At the r²SCAN level, Mg₅In₅Sn₂ intermetallic (space group #12) shows a bulk modulus B of 47 GPa. At the r2SCAN+rVV10 level, C9H11Cu2N15 (space group P-1) shows an elastic constant C24 of -7.1 GPa, an elastic constant C25 of -5.1 GPa, an elastic constant C26 of -0.6 GPa, an elastic constant C34 of -4.0 GPa, an elastic constant C35 of -7.6 GPa and an elastic constant C36 of 3.5 GPa. According to r²SCAN, As₃BrO₆Pb₂ (space group #11) has an elastic constant C46 of -2.1 GPa. According to HSE06, As₄GeSiZn₂ (space group #82) has a computed bandgap of 1.4 eV. According to r²SCAN, FeIr₆Zn intermetallic (space group #123) has a DOS(E_F) (with SOC) of 0.85 per eV per atom and a cohesive energy with SOC of 5.59 eV per atom. At the r²SCAN level, YThPt6 (space group P4/mmm) shows a cell volume per atom of 18 Å^3/atom. According to r²SCAN, FO₂V (space group #9) has an effective mass of electrons of 2.80 m0. According to r²SCAN, iridium antimonide (IrSb) (space group #194) has an ε_2^inter(3 eV) of 8.0 and an ε_2^inter(5 eV) of 15. At the r2SCAN+rVV10 level, recoil-free γ-ray resonance absorption by tin-119 in sodium lithium tin selenide (NaLiSnSe₂) (space group #12) shows a δ_IS (Sn, rel. to CaSnO₃ or SnO₂) of 3.14 mm/s, a nuclear quadrupole splitting of Sn of 1.22 mm/s, an electric field gradient V_zz at Sn of -14.7 ×10²¹ V/m² and an electric field gradient asymmetry η at the tin nucleus of 0.16. At the r²SCAN level, Y₆Ni₂Ga intermetallic (space group #71) shows an unscreened Drude plasma frequency ħω_p of 1.68 eV, a minimum unscreened plasma energy over polarizations of 1.51 eV, an energy of the lowest-lying plasmon of 12.89 eV, a −ε′/ε″ (633 nm) of 0.24, a total solar absorptance of an opaque surface of 43 % and a T_lum (film thickness 10 nm) of 28 %. At the r²SCAN level, thallium plutonium vanadium oxide (TlPuVO₆) (space group #5) shows a magnitude of the Pu spin magnetic moment with spin-orbit coupling of 1.53 μB and a net spin magnetic moment including spin–orbit interaction of 1.88 μB per formula unit. According to r²SCAN, lead oxide (Pb₂O₃) (space group #31) has an E_g (r2SCAN, no SOC) of 0.43 eV. At the r2SCAN shifted to the HSE06 gap level, francium rubidium palladium fluoride (Fr₂RbPdF₆) (space group #139) shows a zero-frequency electronic refractive index of 1.61, an ion-clamped dielectric constant of 2.58, a real refractive index (589 nm) of 1.63, a long-wavelength Δn of 0.013, a birefringence at 589 nm of 0.006 and a constringence of 38. According to r²SCAN, Hf₄Ti₃Nb intermetallic (space group #25) has an average Bader volume of Hf of 20.5 Å^3, an average Bader volume of Ti of 17.2 Å^3 and an average Bader volume of Nb of 25.6 Å^3. According to r²SCAN, SrNi2Sb2 (space group I4/mmm) has a ρλ figure of merit along the worst transport axis of 15.5 ×10⁻¹⁶ Ω m². At the r²SCAN level, La2NiPdCu (space group P21/m) shows a width of the hyperbolic frequency range of 0.00 eV and a mean imaginary dielectric constant ε₂ due to interband transitions at wavelengths of 800 to 2500 nm of 39.